Tb-substituted polar orthorhombic Hf₀.₅Zr₀.₅O₂ with Tb on 6.25% of cation sites and 1.56% of the O sites vacant to compensate it (zero stress, one Hf₁₅Zr₁₅Tb₂O₆₃ special quasirandom structure (SQS)) was studied in r2SCAN+rVV10, where its CN_eff(O) equals 3.4 and its mean bond length of oxygen atoms equals 2.141 Å. Within hybrid DFT (HSE06), a V_O–H pair near the orthorhombic Hf₀.₅Zr₀.₅O₂(100)/amorphous SiO₂ heterointerface (in the amorphous SiO₂, 1.9 Å away from interface 1) (remark: one site in one model; not checked against measurements) is found to have an energy released on binding a free H atom, with the defect in charge state 0 both before and after of 0.50 eV and a binding energy (positive if bound) relative to a free H atom (Fermi level at the CBM of orthorhombic Hf0.5Zr0.5O2) of 3.55 eV. Within HSE06 on r2SCAN geometries, an In atom (bonded to 5 O; to 6 O without the defect; 2.60 Å from the defect) at an O vacancy with one H 3.4 Å away (charge -1; as H on metal; the missing O was bonded to 2 In, 1 Ga and 1 Zn; the metals nearest to the vacant site are In at 1.5 Å, In at 1.8 Å, In at 2.6 Å, In at 2.8 Å and Ga at 3.4 Å) in non-crystalline In–Ga–Zn oxide with [In]:[Ga]:[Zn] = 2:3:1 (remark: such values missed their lab check, which had only other elements; a learned potential made the glass; metals trap two of the electrons, and in HSE06 such forms are almost never as stable as charge +1) is found to have a C_Q(¹¹⁵In) of 178 MHz. the surface dissociation step CHCOH* + * → CCOH* + H* on Al/Ru-terminated RuAl(110) was studied in r2SCAN+rVV10//rev-vdW-DF2 (remark: not checked against measurements; the slab's lower magnetic state isn't used), where its ΔE of reaction with adsorbates at infinite separation equals 0.17 eV. Within DFT (r2SCAN), Nb on In's site in InAlP2 (space group P-4m2) is found to have a r_min(Nb–P), charge state q = +2 of 2.43 Å, a displacement of Nb from the lattice site in charge state +2 of 0.03 Å, a r_min(Nb–P), charge state q = +1 of 2.46 Å, a displacement of Nb from the lattice site in charge state +1 of 0.02 Å, a r_min(Nb–P), charge state q = 0 of 2.48 Å and a displacement of Nb from the lattice site in charge state 0 of 0.01 Å. A pair made of Al replacing Si and Mg replacing Si in beta-trisilicon tetranitride (charge 0, spin 1/2, about C1 symmetry, nucleus: N with 3 Si at 1.72 to 1.74 Å, 2.75 Å from the atom with the most spin, mean of 2 alike) was studied in PBEsol on HSE06 geometries, where its isotropic hyperfine parameter A_iso of ¹⁴N equals 1.14 MHz, its ¹⁴N anisotropic hyperfine constant b (A∥ = a + 2b) equals 1.46 MHz, its ¹⁴N NQCC equals -2.00 MHz and its integrated spin magnetization in the atom's Voronoi volume equals 0.026 electrons. Within r2SCAN ΔSCF on HSE06 geometries, an N atom (bonded to 4 Ga at 1.86 to 1.95 Å; 1.9 Å from the defect's centre; 1.6 Å into the GaN from the interface at the Ga face (0001) of GaN) at a Ga dangling bond (backed by three N) (charge +1; 1.1 Å into the GaN from the interface at the Ga face (0001) of GaN) in a stack of SiO2 on the polar faces of GaN (remark: atoms' shifts narrowly missed their lab check; one small model of the interface) is found to have an EB(N 1s, with defect) − EB(N 1s, same atom without defect) of 1.00 eV. Within G0W0@ωB97X-D3(BJ)//ωB97X-D3(BJ), gaseous InMe(OMe)2 (name: dimethoxo(methyl)indium) (remark: not checked against measurements) is found to have an EB of occupied level 2 (numbered from the HOMO, degenerate levels grouped) of 10.2 eV, an EB of occupied level 3 (numbered from the HOMO, degenerate levels grouped) of 10.6 eV, an EB of occupied level 4 (numbered from the HOMO, degenerate levels grouped) of 11.5 eV, an EB of occupied level 5 (numbered from the HOMO, degenerate levels grouped) of 14.1 eV, an EB of occupied level 6 (numbered from the HOMO, degenerate levels grouped) of 14.5 eV and an EB of occupied level 7 (numbered from the HOMO, degenerate levels grouped) of 14.6 eV. Within DFT (r2SCAN), Ir replacing Ti in tetragonal lead titanium oxide (remark: the spin is unsure; a lower state may be missing) is found to have an unpaired electron count at charge -3 of 0.0. Within PBEsol on r2SCAN geometries, an Ni atom dissolved interstitially in amorphous SiOCN with 11% H content (average of the lowest-energy sites of the cells) (remark: not checked against measurements; the glass is a bond-switching model; inside a band) is found to have a (2+/+) double donor level above the valence band of -0.07 eV. Within DFT (r2SCAN), a pair made of substitutional S and substitutional Sb in diamond cubic elemental silicon (total spin moment of 0 μB in the +1 charge state and 1 μB in the 0 charge state) (remark: it has rearranged away from the named sites; depends on the cell's size; from an extrapolated curve; such barriers missed their lab check, and real ones can be far lower) is found to have a ΔEb for electron capture, q = +1 (classical, from potential energy curves along the configuration coordinate) of 0.01 eV. Within DFT (r2SCAN), a Zn atom (bonded to 4 O at 1.90 to 2.01 Å) in non-crystalline In–Ga–Zn oxide with [In]:[Ga]:[Zn] = 10:1:1 (pristine, quenched model 6) (remark: such values missed their lab check; a learned potential made the glass) is found to have a nuclear quadrupole coupling constant C_Q of ⁶⁷Zn of -16.4 MHz and an EFG tensor asymmetry of 0.57. The removal of one surface atom as GeO(g) on Ge(100)-(2×1), with one Cl on each dimer atom, after adsorbing 12.5 O per nm² (1.28 nm² cell) was studied in HSE06//r2SCAN+rVV10 (remark: not checked against measurements; a rebuilt layer, which a real surface needn't reach; an upper bound), where its removal energy at the easiest site found, with any ligands taken from the surface equals 3.45 eV. A pair made of Si replacing Ga and the N self-interstitial in wurtzite gallium mononitride (charge +1, Cs symmetry, local vibrational mode: the 10th highest of 11, in a phonon gap) was studied in DFT (r2SCAN), where its proportion of the vibrational mode's kinetic energy localised on the silicon of the defect equals 0.42, its mode kinetic energy fraction on N at 1.78 Å from the defect Si atom (higher value of 2 such neighbors) equals 0.09, its KE(N)/KE(mode) for N at 1.78 Å from defect Si (lower ratio of 2 such atoms) equals 0.08, its mode kinetic energy fraction on the larger contributor of 2 nearby Ga atoms equals 0.07, its fraction of the mode's kinetic energy on a nearby Ga atom (smaller contribution of 2 such atoms) equals 0.07 and its fraction of the mode's kinetic energy on one N atom 1.76 Å from the defect Si atom equals 0.04. zincblende ZnS with 4.17% Ca cation substitution (zero stress, one Zn₄₆Ca₂S₄₈ special quasirandom structure (SQS)) was studied in r2SCAN+rVV10 (remark: the same calculation in HSE06 missed its lab check), where its computed electronic band gap (counting any defect levels) equals 2.71 eV. Within RPBE//rev-vdW-DF2, HCHO* → HCO* + H* on Ir(111) precovered with 7.8 Cl/nm² (slab cell with a surface area of 1.03 nm²) (remark: not checked against measurements; the layer rearranges into a higher form than its reference, and a lower one may exist; an adsorbed state may be short-lived; the search may have missed a lower arrangement of the layer) is found to have a ΔE of reaction with adsorbates at infinite separation of -0.31 eV. The C interstitial in molybdenum mononitride (space group #62) (secondary low-energy C kick-out site at N, 1-fold N coordination, off-site N relaxation, 0.52 Å from nearest ideal N site) was studied in DFT (r2SCAN), where its q_Bader(C) equals -0.22 e and its Bader atomic volume of carbon equals 7.0 Å^3. Within PBEsol ΔSCF on r2SCAN+rVV10 geometries, a surface Cu atom (bonded to H and 9 Cu; level with the adsorbate-free surface's top heavy atom; one of 6 alike) beside the adsorbed product of the step SiH3* → SiH2* + H* (earlier: SiH4 dissociates at its bond to H) on clean (111) surface of copper (at a coverage of 1.14/nm²) (remark: its lab check passed, but had no case like this; the product may have lower forms) is found to have a Cu 2p3/2 core-level binding energy (CLBE, Fermi-level reference, aligned to one measured peak) of 932.68 eV and a Cu 2p3/2 binding energy shift relative to the substrate peak of -0.13 eV. the reaction Ni(EtCp)2* → Ni(EtCp)* + (EtCp)* on Ni(111) was studied in r2SCAN+rVV10//rev-vdW-DF2 (remark: this method puts whole depositions too far uphill), where its ΔE of reaction with adsorbates at infinite separation equals -1.74 eV. Sc migration by the vacancy mechanism in MoP (space group P-6m2) (on Mo's site, paired with a vacancy of Mo, rich limits set by the pure elements or spontaneous vacancies, ignoring other compounds) was studied in optB86b-vdW on r2SCAN geometries (remark: the same calculation in r2SCAN missed its lab check; a structure wasn't relaxed in its final electronic state; diffusion in real samples may be far faster), where its Mo-rich activation energy for diffusion via equilibrium vacancies equals 6.11 eV and its P-rich activation energy for diffusion via equilibrium vacancies equals 4.74 eV. The band of the C-C stretch of CH bonded to two C and W (mixed with the bend of CH bonded to two C and two W; bend of CH bonded to two C and W; the highest in wavenumber of 3 such; one mode per cell) at the reacting site after the step aniline → NHPh* + H* (aniline dissociates at a bond to H) on clean (110) surface of tungsten (1.1 nm² per periodic cell) was studied in DFT-PBEsol (remark: the product may have lower forms), where its average length of the stretching bonds equals 1.447 Å. The band of the Si-C stretch of CH3 bonded to Si (one mode per cell) at the reacting site after the step O-H* + HfCl4 → O-HfCl3* + HCl on α-cristobalite SiO2(101) with 2.4 OSiMe3 and 2.4 OH per nm² (1.6 nm² cell) was studied in DFT-PBEsol (remark: not checked against measurements; one of several forms of this termination; the product may have lower forms; less sure, as it couples to atoms that were held), where its IR intensity per cell with the field normal to the surface equals 0.1 km/mol. Within hybrid DFT (HSE06), H interstitial near the amorphous La₂O₃/amorphous HfO₂ interface (5.3 Å from interface 2 in a-La₂O₃, coordinated by 1 La and 1 O in the +1 charge state and by 3 La in the -1 charge state) (remark: one site in one model; a metastable level; includes a wider rearrangement of the stack; the H stays a proton, with its electrons on the stack's own atoms; this method missed its lab check; includes rebonding) is found to have a vertical defect level above the valence band edge of amorphous La₂O₃, charge state 0 to -1 of 4.78 eV, an E_relax after vertical transition (0 → -1) of 2.86 eV, a vertical defect level above the valence band edge of amorphous La₂O₃, charge state -1 to 0 of -0.30 eV, an E_relax after vertical transition (-1 → 0) of 2.23 eV and a mass-weighted displacement ΔQ between charge states 0 and -1 of 17.6 amu^½ Å. the aqueous conversion of [Fe(C6H19N4)(OH)(H2O)2]³⁺ (distorted octahedral, sextet, ligand bound by 3 amine N, protonated at amine N) to [Fe(C6H20N4)(OH)2(H2O)]³⁺ (square pyramidal, sextet, ligand bound by 2 amine N, protonated at amine N ×2) (balanced by liquid water; ligand, in any protonation state: triethylenetetramine) was studied in r2SCAN-D4/SMD//B3LYP-D4 with no outer waters (remark: not checked against measurements), where its change in standard Gibbs free energy at 25 °C equals 11.2 kJ mol⁻¹. Within r2SCAN with HSE06 band edges, interstitial K in MgAl2O4 spinel (space group Fd-3m) (with the pure elements as reservoirs) (remark: a lower state may be missing; not checked against measurements) is found to have a defect formation energy E^f for a mid-gap Fermi level of 5.64 eV and a favoured charge state with the Fermi energy at the middle of the band gap of 1 e. Within B2GP-PLYP-D3(BJ)//ωB97X-D3(BJ), the gas-phase dissociative electron attachment e⁻ + MgCp(SiMe3) → MgCp + SiMe3⁻ (remark: not checked against measurements) is found to have a 0 K thermochemical limit for the reaction of 1.67 eV. Within RPBE on rescaled rev-vdW-DF2 geometries, substitutional In on the Ti site 1.0 Å below the Si-terminated C49-TiSi₂(021) surface (a < c < b, off-site In after relaxation) (remark: the same calculation in rev-vdW-DF2 missed its lab check on pure metals; the real surface would probably be partly covered by its own adatoms) is found to have an energy change on replacing one titanium atom with indium drawn from gaseous InH₃ less 3/2 H₂, the removed atom going to solid titanium of 0.36 eV. SiHI₂ adsorbed on Si-terminated PtSi(011) (axes b < a < c) carrying 15.8 preadsorbed Si per nm² (slab cell with a surface area of 1.58 nm²) was studied in RPBE//rev-vdW-DF2 (remark: the same calculation in rev-vdW-DF2 missed its lab check on clean surfaces; the surface itself rearranges; the search may have missed a lower arrangement of the layer), where its ΔEf (vs. HI(g), SiH₄(g), H₂(g)) equals -1.58 eV and its ΔΔE_ads vs. clean surface (positive = weaker binding) equals 0.27 eV. Li migration by the interstitial mechanism in Nb2N (space group P-31m) was studied in RPBE on r2SCAN geometries (remark: not checked against measurements), where its in-plane migration barrier, (001) plane equals 1.31 eV, its 3D migration barrier equals 1.44 eV and its solution energy at the highest saddle point, relative to bulk Li equals 4.97 eV. AlN, layered hexagonal, buckling suppressed by constraint, cation-site dopants Mg (8.33%) and Hf (8.33%) (Al₄₀Mg₄Hf₄N₄₈ SQS supercell, one configuration, coherent with wurtzite (0001) at 0% biaxial strain) was studied in DFT-PBEsol (remark: not checked against measurements), where its relative energy (wurtzite film = 0) equals 288.9 meV per formula unit. Within DD-PBE0 on HSE06 geometries, a pair made of W replacing Hf and the H interstitial in monoclinic hafnium dioxide (charge +1, spin 1, about C1 symmetry, nucleus: H with 1 O at 0.98 Å and 1 Hf at 2.35 Å, part of the defect, 2.57 Å from the atom with the most spin) is found to have a ¹H Fermi contact coupling of 9.18 MHz, a ¹H anisotropic hyperfine constant b (A∥ = a + 2b) of 3.99 MHz and an integrated spin magnetization in the atom's Voronoi volume of 0.017 electrons. Within PBE0-D3(BJ) on r2SCAN+rVV10 geometries, the reaction Si-O + HBr → Si-Br + H-O of one molecule with one Si-O bond in La₂Si₂O₇ glass (arithmetic mean across 2 typical bonds) (remark: the same calculation in r2SCAN+rVV10 missed its lab check on reaction energies; a learned potential made the glass; the search is unsure in glasses with a metal; many such bonds gave no path) is found to have an energy change on reaction, starting from the free gas and the gas-free glass (negative when favoured) of 0.78 eV.